BiCrS3 (space group P-1), Sn substituting for Bi, 1 in 6 by TASK (remark: doubtful: the moment doesn't fit the electron count, so bands are partly filled on this k-mesh) → total spin moment per cell 17.33 Bohr magnetons, largest local magnetic moment (spin contribution) 3.397 Bohr magnetons
KP<sub>2</sub>Rh<sub>2</sub>(100) slab (space group I4/mmm), thickness t = 5.8 Å by MS-B86bl → average DOS within approximately ±0.2 eV of the Fermi level 0.698 states/eV per atom
Co5NiIn2 (space group I4/mmm) by r2SCAN meta-GGA (remark: doubtful: it includes the strain energy of another functional's geometry) → formation energy referenced to the Pm-3m phases of Ni<sub>3</sub>In and Co<sub>3</sub>In -16.81 meV/atom
Cu<sub>4</sub>HfIr (space group F-43m) by DFT (PBEsol) → average DOS within approximately ±0.4 eV of the Fermi level 0.610 states/eV per atom